Calculated properties

[HSE06] Si dangling bond with three O back-bonds plus an added Cl atom near the interface between SiO2 and Si(001), model 2, 2.6 Å into the a-SiO2 from interface 1 (remark: one site in one model; shallow levels aren't counted; a lower structure may be missing): Fermi-level-independent charge state within the band gap of Si = 0.00 e